Computed values

Q: What does CCSD(T)//ωB97X-D3(BJ) give for the exchange reaction BCl(CH2CH3)2(g) + Zn(C2H5)2(g) → B(CH2CH3)3(g) + Zn(C2H5)Cl(g) (remark: not checked against measurements)?
A: The ΔrH(298 K) is -68.6 kJ/mol.

Task: estimate the CCSD(T)//ωB97X-D3(BJ) result for the exchange reaction WH2F4(g) + SiH4(g) → WH3F3(g) + SiH3F(g) (remark: not checked against measurements).
Answer: ΔrH(298 K) -49.1 kJ/mol

Task: estimate the r2SCAN-D4//ωB97X-D3(BJ) result for gas-phase SiH2Cl2 activation by NiCl2 through oxidative addition to yield Ni(SiH2Cl)Cl3 (remark: the same calculation in ωB97M-V missed its lab check on transition metals' reaction enthalpies; a species has a lower, rearranged form; an atom bridges the metal and another atom in the product; a species is a high-lying quintet, not what would really form).
Answer: ΔrH(298 K) 232.9 kJ/mol

Q: What does PBE0-D3(BJ)//ωB97X-D3(BJ) give for the reaction Ti(CH3)Cl3(g) + SiH3N(CH3)2(g) → Ti(N(CH3)2)(CH3)Cl2(g) + SiH3Cl(g) (ligand exchange) (remark: not checked against measurements)?
A: The ΔrH(298 K) is 5.5 kJ/mol.

Q: What does PW6B95-D3(BJ)//ωB97X-D3(BJ) give for the gas-phase protolysis Ti(CH3)2Cp2 + HCOOH → Ti(HCOO)(CH3)Cp2 + CH4 (remark: the same calculation in ωB97M-V missed its lab check on transition metals' reaction enthalpies)?
A: The ΔrH(298 K) is -167.8 kJ/mol.

Task: estimate the PW6B95-D3(BJ)//ωB97X-D3(BJ) result for the gas-phase ligand exchange TaH2(CH3O)3 + BH3 → TaH3(CH3O)2 + BH2OCH3 (remark: not checked against measurements).
Answer: ΔrH(298 K) -14.4 kJ/mol

Task: estimate the CCSD(T)//ωB97X-D3(BJ) result for the gas-phase reaction WCl4F + HF → WCl3F2 + HCl (remark: the same calculation in ωB97M-V missed its lab check on transition metals' reaction enthalpies; strong spin-orbit coupling is left out).
Answer: ΔrH(298 K) -11.5 kJ/mol

Task: estimate the r2SCAN-D4//ωB97X-D3(BJ) result for the gas-phase ligand exchange WBr5 + SiH2Cl2 → WBr4Cl + SiH2BrCl (remark: not checked against measurements; strong spin-orbit coupling is left out).
Answer: ΔrH(298 K) 4.4 kJ/mol

Q: What does PBE0-D3(BJ)//ωB97X-D3(BJ) give for the gas-phase reaction SiH(CH3)3 + HBr → SiBr(CH3)3 + H2?
A: The ΔrH(298 K) is -99.5 kJ/mol.

Task: estimate the PBE0-D3(BJ)//ωB97X-D3(BJ) result for the exchange reaction SnCl2(g) + Ga(CH3)3(g) → Sn(CH3)Cl(g) + Ga(CH3)2Cl(g) (remark: not checked against measurements).
Answer: ΔrH(298 K) 6.4 kJ/mol

Q: What does PW6B95-D3(BJ)//ωB97X-D3(BJ) give for the gas-phase protolysis MoO(OH)2Cl2 + H2O → MoO(OH)3Cl + HCl (remark: the same calculation in ωB97M-V missed its lab check on transition metals' reaction enthalpies)?
A: The ΔrH(298 K) is 21.3 kJ/mol.

Task: estimate the r2SCAN-D4//ωB97X-D3(BJ) result for the gas-phase reaction Ta(CH3O)3Cl2 + CH3OH → Ta(CH3O)4Cl + HCl (remark: the same calculation in ωB97M-V missed its lab check on transition metals' reaction enthalpies).
Answer: ΔrH(298 K) 4.5 kJ/mol

Task: estimate the r2SCAN-D4//ωB97X-D3(BJ) result for the gas-phase reaction Si(CH3)3(NHSi(CH3)3) + Si(NH2)(OSiH3)3 → Si(CH3)3(NH2) + Si(CH3)3(NHSi(OSiH3)3) (second reactant: a molecular model of an amino group on oxide; surface modeled: silicon oxynitride) (remark: not checked against measurements).
Answer: ΔrH(298 K) -6.2 kJ/mol

Q: What does CCSD(T)//ωB97X-D3(BJ) give for the gas-phase oxidative addition Rh(EtCp) + Cl2 → Rh(EtCp)Cl2 (remark: the same calculation in ωB97M-V missed its lab check on transition metals' reaction enthalpies)?
A: The ΔrH(298 K) is -482.3 kJ/mol.

Q: What does r2SCAN-D4//ωB97X-D3(BJ) give for the exchange reaction SnCl2(g) + AlI3(g) → SnClI(g) + AlClI2(g) (remark: not checked against measurements)?
A: The ΔrH(298 K) is -25.1 kJ/mol.

Task: estimate the PW6B95-D3(BJ)//ωB97X-D3(BJ) result for the gas-phase ligand exchange MoH3Cl2 + AlH3 → MoH4Cl + AlH2Cl (remark: not checked against measurements).
Answer: ΔrH(298 K) -5.5 kJ/mol

Task: estimate the PBE0-D3(BJ)//ωB97X-D3(BJ) result for the gas-phase reaction Al(CH3)3 + CH3SH → Al(CH3S)(CH3)2 + CH4.
Answer: ΔrH(298 K) -115.6 kJ/mol

Q: What does PW6B95-D3(BJ)//ωB97X-D3(BJ) give for the gas-phase protolysis WBr5 + CH3SH → W(CH3S)Br4 + HBr (remark: the same calculation in ωB97M-V missed its lab check on transition metals' reaction enthalpies; strong spin-orbit coupling is left out)?
A: The ΔrH(298 K) is -25.2 kJ/mol.

Q: What does ωB97M-V//ωB97X-D3(BJ) give for the gas-phase protonolysis of MeCpPtMe3 by CH3SH, giving Pt(CH3S)(CH3)3 and MeCpH (MeCpH: 1-methylcyclopentadiene) (remark: this method missed its lab check on transition metals' reaction enthalpies)?
A: The ΔrH(298 K) is 90.2 kJ/mol, the reaction Gibbs free energy (T = 100 °C, p = 1 bar) is 81.5 kJ/mol, the reaction Gibbs free energy (T = 200 °C, p = 1 bar) is 79.1 kJ/mol, the reaction Gibbs free energy (T = 300 °C, p = 1 bar) is 76.8 kJ/mol and the reaction Gibbs free energy (T = 400 °C, p = 1 bar) is 74.5 kJ/mol.

Q: What does r2SCAN-D4//ωB97X-D3(BJ) give for the gas-phase protolysis MgCp2 + CH3OH → Mg(CH3O)Cp + CpH?
A: The ΔrH(298 K) is 42.2 kJ/mol.

Task: estimate the ωB97M-V//ωB97X-D3(BJ) result for the gas-phase reaction SiF(NH2)3 + NH3 → Si(NH2)4 + HF.
Answer: ΔrH(298 K) 93.0 kJ/mol, reaction Gibbs free energy (T = 100 °C, p = 1 bar) 102.7 kJ/mol, reaction Gibbs free energy (T = 200 °C, p = 1 bar) 105.0 kJ/mol, reaction Gibbs free energy (T = 300 °C, p = 1 bar) 107.0 kJ/mol and reaction Gibbs free energy (T = 400 °C, p = 1 bar) 108.9 kJ/mol

Q: What does PW6B95-D3(BJ)//ωB97X-D3(BJ) give for the gas-phase reaction SiCl4 + CH3CH2OH → SiCl3OCH2CH3 + HCl?
A: The ΔrH(298 K) is -29.8 kJ/mol.

Task: estimate the ωB97M-V//ωB97X-D3(BJ) result for the gas-phase ligand exchange Mo(CH2CHCH2)Cp(CO)2 + SiH3N(CH3)2 → Mo(N(CH3)2)Cp(CO)2 + SiH3CH2CHCH2 (remark: not checked against measurements).
Answer: ΔrH(298 K) 93.4 kJ/mol, reaction Gibbs free energy (T = 100 °C, p = 1 bar) 86.2 kJ/mol, reaction Gibbs free energy (T = 200 °C, p = 1 bar) 84.5 kJ/mol, reaction Gibbs free energy (T = 300 °C, p = 1 bar) 83.0 kJ/mol and reaction Gibbs free energy (T = 400 °C, p = 1 bar) 81.4 kJ/mol

Q: What does ωB97M-V//ωB97X-D3(BJ) give for the gas-phase addition VOCl3 + Si2H6 → V(SiH3O)(SiH3)Cl3 (remark: not checked against measurements; a species has a lower, rearranged form)?
A: The ΔrH(298 K) is -47.0 kJ/mol, the reaction Gibbs free energy (T = 100 °C, p = 1 bar) is 5.5 kJ/mol, the reaction Gibbs free energy (T = 200 °C, p = 1 bar) is 20.8 kJ/mol, the reaction Gibbs free energy (T = 300 °C, p = 1 bar) is 36.1 kJ/mol and the reaction Gibbs free energy (T = 400 °C, p = 1 bar) is 51.5 kJ/mol.